First-principles data

crystal & case & functional & remark & ⁷⁵As isotropic hyperfine coupling constant a_iso [MHz] & ⁷⁵As anisotropic HFCC (A∥ − A_iso)/2 [MHz] \\
\hline
gallium monoarsenide & nearest-neighbor Ga(As)–As(Ga) pair, charge -1, spin 1/2, about C3v symmetry, nucleus: As with 3 Ga at 2.46 Å and 1 As at 2.52 Å, with the most spin, mean of 3 alike & PBEsol on HSE06 geometries & this charge is never the stable one; the isotropic part lacks core polarization; in a test radical the isotropic part was over 25% off the all-electron value & 212 & 34.6 \\